Computed values

Within r2SCAN+U (on a learned potential's structures, which DFT didn't relax again where its forces were small, with any size correction from that potential's own relaxations), Ge1 O6 Sr2 V1 (I4/mmm, #139) (ion: H, by: interstitial, directions: 3) is found to have a migration energy Em for 3D diffusion of H_i of 0.48 eV.
Mg2SeS (Pnma) was studied in SCAN, where its formation energy from the elements equals -1.52 eV atom⁻¹.
Within r²SCAN, Si2AsH4 (R-3) is found to have a cell volume per atom of 17.8 Å^3/atom.
Gd8MnTa7O32 (C2) was studied in r²SCAN, where its shear modulus equals 68 GPa and its elastic modulus (E) equals 179 GPa.
Mo1 O3 V1 (R-3, #148) was studied in r2SCAN+U, where its cell volume per atom equals 11.0 Å^3/atom.
AgNiO2 (silver nickelate) (Pmmn, #59) was studied in r²SCAN, where its formation energy from the elements equals -0.72 eV atom⁻¹.
Pb3Ta2SeS3 (R3m) was studied in vdW-DF3-opt2, where its total magnetic moment per atom equals 0.00 Bohr magnetons per atom.
Within r²SCAN, Ag1 Se6 Ta3 (Cmc2_1, #36) is found to have a calculated density of 7.91 g/cc, a ΔE vs. competing phases of 36 meV/atom, an atomization energy per atom of 5.00 eV atom⁻¹ and a total DOS at the Fermi energy of 0.51 per eV per atom.
Within r²SCAN, the (100) surface of Au7 Hf2 Y1 (Pmmn, #59) is found to have a surface energy per unit area of 1.22 J/m2.
Within r²SCAN, CaLuSi2 (P21/m) is found to have a calculated density of 5.24 g/cc, a ΔE vs. competing phases of 73 meV/atom, an atomization energy per atom of 4.59 eV atom⁻¹ and a total DOS at the Fermi energy of 0.47 per eV per atom.
H12 Mg3 Na4 Zn1 (P-1, #2) was studied in r²SCAN, where its calculated density equals 1.89 g/cc, its ΔE vs. competing phases equals 34 meV/atom and its atomization energy per atom equals 2.18 eV atom⁻¹.
Within r²SCAN, Ca4 I12 Li1 Na1 Rb2 (C2/m, #12) is found to have a shear modulus of 6 GPa and an elastic modulus (E) of 15 GPa.